According to r²SCAN, ZnO (P63mc) with Ti on 6.25% of the Zn sites (2.6×10²¹ cm⁻³) (periodic array of neutral dopants, at the undoped r2SCAN lattice, site symmetry m, no spin-orbit coupling) (remark: not checked against measurements; another form is close in energy, and other methods may prefer it) has an average energy above E_V of the second-lowest majority-spin Ti d-derived level in the CB of 3.48 eV, a lowest energy of the second-lowest majority-spin Ti d-like level lying in the conduction band, measured from the valence-band maximum of 3.20 eV, a top of the next-to-lowest majority-spin-channel Ti d band inside the conduction band, referenced to the VBM of 4.09 eV, a fractional occupancy of the second-lowest Ti d-derived level in the conduction band, majority spin of 0.0 % and a Ti site projection of the second-lowest spin-majority Ti d-derived conduction-band state of 75 %.